Calculated properties

[r2SCAN+rVV10] orthorhombic Sb₂Se₃, tantalum at an interstitial site (Taᵢ) (remark: the guest may have taken a host atom's site; this charge state isn't settled): Bader charge of the Ta atom in charge state +2 = 1.67 e